reaction Ti(N(CH3)2)3(Cp)* → Ti(CH3NCH2)(N(CH3)2)2(Cp)* + H* on Si-terminated C54-TiSi2(111) precovered with 13.2 H per nm², A = 1.82 nm² / harmonic transition-state theory on r2SCAN+rVV10//rev-vdW-DF2 (remark: the same calculation in rev-vdW-DF2 missed its lab check on clean surfaces' barriers; the layer has a lower arrangement that the search missed; the surface itself rearranges; counts from the reactant's rearranged layer; the top may be too high, as its layer is in a higher form than the reactant's; the search may have missed a lower arrangement of the layer; may include a further rebuilding of the surface; no saddle, and the path may rise further; may be too fast, as any rise to the separated fragments isn't counted) / log₁₀ of the reaction probability per gas-surface collision at 300 °C, without blocking by the layer -9.8
gaseous Cu(Me-amd)2⁺, triplet, cation of: bis(N,N'-dimethylacetamidinato)copper / ωB97X-D3(BJ) (remark: a ground state's spin is unsure) / charge on the Cu atom from Hirshfeld population analysis (HPA) 0.61 e / least positive Hirshfeld charge on one N,N'-dimethylacetamidinato ligand -0.08 e / most positive Hirshfeld charge on one N,N'-dimethylacetamidinato ligand 0.47 e / Hirshfeld spin density on Cu 0.60 / lowest Hirshfeld spin population on one N,N'-dimethylacetamidinato ligand 0.33 / highest Hirshfeld spin population on one N,N'-dimethylacetamidinato ligand 1.06
LaF3(0001), ligand transfer F* + SnCl4 → Cl* + SnFCl3, which hands Cl to a top La atom (originally bonded to 9 F), 1.33 nm² cell / rev-vdW-DF2//r2SCAN+rVV10 (remark: r2SCAN+rVV10 missed its lab check on barriers; a lower path may exist) / barrier height measured from the adsorbed state 1.04 eV / relative energy of the transition state, with the separated reactants as zero 0.09 eV / transition-state energy relative to the adsorbed products 0.79 eV / max_(i<j) (E_j − E_i) along the reaction path, including desorption 1.18 eV
β-phase ZrF4(100) with a single added ZrF4 unit, reaction Zr* + CH3CN(g) → Zr(CH3CN)* at the added Zr atom (originally bonded to 6 F), cell area 1.54 nm² / RPBE//r2SCAN+rVV10 (remark: not checked against measurements) / ligand uptake energy (negative = exothermic) -1.00 eV